DFT results

- Cu5AgP (space group P4/mmm): SOGGA reflectance R at λ = 589 nm 61.27 %, optical constant n at 589 nm 2.087, extinction coefficient κ (λ = 589 nm) 3.467, optical constant n at 193 nm 1.309, extinction coefficient κ (λ = 193 nm) 1.632
- tetragonal LiPdSr2 (space group P4/mmm): SCAN D(E) averaged from about 0.2 eV below to about 0.2 eV above EF 0.671 states/eV per atom, avg. Fermi velocity vF 4.813 10⁵ m/s